Computed values

1. adsorbate-free hexagonal-phase La₂O₃(0001), ordered monolayer of the sulfonic acid C12H26O3S (R-SO3H → RSO3* + H*, R = dodecyl, H* on a surface anion): BEEF-vdW on rev-vdW-DF2 geometries (remark: not checked against measurements; a small difference, which magnifies errors; at one density or more, includes a rearrangement of the surface) incremental reaction energy per added molecule (2.99 → 3.74 nm⁻², negative if exothermic) -4.5 eV, incremental reaction energy per added molecule (3.74 → 4.99 nm⁻², negative if exothermic) 4.3 eV